We ran DFT (r2SCAN) on Ge4LaNi2Sr (space group Amm2) (remark: metallic, and in good metals electrons carry most of the heat) and found that its bulk over shear modulus is 1.74, its longitudinal sound speed is 4.82 km/s, its transverse sound speed is 2.75 km/s, its mean sound speed is 3.06 km/s, its Debye temperature is 338 K and its minimum lattice thermal conductivity is 0.79 W/(m K). We ran DFT (r2SCAN) on CrPt12V3 (space group P4/mmm) and found that its magnetisation is 0.34 T and its spin polarisation at Fermi level is 55 %. When Sr2GaNbO6 (space group Fm-3m) is calculated with DFT (r2SCAN), the shear modulus is 102 GPa, the Young's modulus is 257 GPa, the Poisson ratio is 0.26, the density is 5.86 g/cm³, the hydrostatic bulk modulus is 180 GPa and the universal anisotropy index is 0.04. When Ba2In2Sr (space group P-3m1) is calculated with DFT (r2SCAN), the interband ε2 (3 eV) is 6.2 and the interband ε2 (5 eV) is 3.2.